Calculated properties

[r2SCAN] Al₂SnTi₅ (I4/mcm): magnetic moment at the Sn site = -0.03 Bohr magnetons
[r2SCAN] Ca₂PtZn₅ (Cmcm): calculated band gap with SOC = 0.00 eV